1. amorphous InGaZnO4 cooled from the melt at 270 K/ps, Zn atom (bonded to 5 O; 3.59 Å from the defect) at interstitial H (charge -1; as H on metal; nearest metals In at 1.8 Å, In at 2.8 Å, Zn at 3.1 Å, Ga at 3.1 Å and Zn at 3.3 Å): r²SCAN (remark: not checked against measurements; a learned potential made the glass; usually not the lowest form at this charge; without the cell's charged background, about 0.2 eV higher per unit of positive charge; with the core hole its sign may differ) Zn 1s BE shift (initial state only) vs. mean Zn BE of the defect-free film 0.01 eV, Zn 1s binding energy shift in the initial-state approximation, relative to the same atom without the defect 0.19 eV